First-principles data

Nb2ZrSi2C5 (P3m1, #156) was studied in PBEsol, where its calculated band gap equals 0.00 eV.
Within HSE06, MoTi2 (C2/m, #12) is found to have a calculated band gap of 0.00 eV.
Pd4Pt2La2B (I4/mmm, #139) was studied in OFR2, where its calculated band gap equals 0.00 eV.
Within HSE06, In7P5Sb2 (R3m, #160) is found to have a calculated band gap of 0.00 eV.
Within evGW0@PBEsol, Na2H4InO4Br (P4/nmm, #129) is found to have a calculated band gap of 6.15 eV.
Within HSEsol, Cu3Pt2Ir2 (C2/m, #12) is found to have a calculated band gap of 0.00 eV.
Fe2Ni5Mn (I4/mmm, #139) was studied in TM, where its calculated band gap equals 0.00 eV.
Within HSE06, Sb4N6Se (Pnnm, #58) (at 2 GPa) is found to have a calculated band gap of 0.00 eV.
Within optB88-vdW, W2N3Br3 (Pm) is found to have a calculated band gap of 0.00 eV.
Ni4YSi6 (I-42m, #121) was studied in rSCAN, where its calculated band gap equals 0.00 eV.
Within HSE06, K2SiBr6 (I4/m, #87) is found to have a calculated band gap of 3.01 eV.
Within HSE06, ordered Ta1.5Nb0.5Ru (C2/m, #12) is found to have a calculated band gap of 0.00 eV.
Within HSE06, Bi2Ge2O7 (Fd-3m, #227) (+1.2% uniaxial strain along [001]) is found to have a calculated band gap of 3.79 eV.
Within HSE06, Cd2SeTe (Cm) (on the lattice of Sn2SeTe) is found to have a calculated band gap of 1.43 eV.
NpS (Fm-3m) was studied in HSE06+SOC, where its calculated band gap equals 0.00 eV.
NiLa2O4 (I4/mmm, #139) was studied in HSE06, where its calculated band gap equals 2.63 eV. In the lab, it shows a band gap of 4.0 eV (K2NiF4 type).
Within r2SCAN, ScGdSi (I4/mmm, #139) (+4.5% biaxial strain in the (001) plane, other dimensions held) is found to have a calculated band gap of 0.00 eV.
Within HSE06, AgSO3 (P2_1/m, #11) is found to have a calculated band gap of 2.41 eV.
Within PBEsol+DMFT, Pd4Co3Fe3 (P3m1, #156) is found to have a calculated band gap of 0.00 eV.
In9LaCa2 (P4/mmm, #123) was studied in r²SCAN+SOC, where its calculated band gap equals 0.00 eV.
Mg2SnO4 (Cmc21) was studied in HSE06, where its calculated band gap equals 4.33 eV.
Within HSE06, ordered GaAs0.4Sb0.6 (I-4m2, #119) (+2.4% uniaxial strain along [110], other dimensions held) is found to have a calculated band gap of 0.55 eV.
Within PBEsol, BaSrSnS4 (P21/m) is found to have a calculated band gap of 2.11 eV.
Pt2Sn2MoWS12 (C2) was studied in HSE06, where its calculated band gap equals 0.54 eV.
Within PBEsol, Pb2Fe2Ca2C (C2/m, #12) (-4.5% biaxial strain in the (001) plane) is found to have a calculated band gap of 0.00 eV.
AuHSe (P-1, #2) was studied in HSEsol, where its calculated band gap equals 0.00 eV.
Within HSE06, Al7NiRh2Ru4 (C2/m, #12) (at 12 GPa) is found to have a calculated band gap of 0.00 eV.
Within LDA, CdLiKS2 (C2/m, #12) is found to have a calculated band gap of 1.91 eV.
Within HSE06, Co5Zr (F-43m, #216) (-2.4% uniaxial strain along [111]) is found to have a calculated band gap of 0.00 eV.
AgCuHgGeTe4 (C2) (C2 order) was studied in HSE06, where its calculated band gap equals 0.00 eV.
Within evGW@r²SCAN, VNbO5 (P4/nmm, #129) is found to have a calculated band gap of 4.05 eV.
LiHS (Pmc2_1, #26) was studied in HSE06, where its calculated band gap equals 4.68 eV.